O/2H-MoS<sub>2</sub> (adatom on a free-standing monolayer, ε<sub>xx</sub> = ε<sub>yy</sub> = +4%) by rev-vdW-DF2 (remark: not checked against measurements) => binding energy of the free neutral atom to the sheet (positive if bound) 3.74 eV